DFT results

Formula & Symmetry & Case & Method & Remark & Axial ⁹¹Zr hyperfine coupling b (A∥ = a + 2b) [MHz] \\
\hline
monoclinic ZrO2 & P21/c & Mg on Zr's site next to N on O's site, charge +2, spin 1/2, on the O site with 3 Zr at a mean 2.09 Å, about C1 symmetry, nucleus: Zr with 7 O at 2.05 to 2.29 Å, 3.09 Å from the atom with the most spin & r2SCAN on HSE06 geometries & the isotropic part lacks core polarization; in a test radical the isotropic part was over 25% off the all-electron value & -3.14 \\